Crystal	Case	Theory	Remark	Energy relative to 0.5 rock-salt SrO + 0.5 rock-salt BaO [meV per formula unit]
periodic (111) heterostructure of alternating B1-phase SrO and BaO layers	alternating 1 and 1 cation planes, zero stress	PBEsol	not checked against measurements	39.5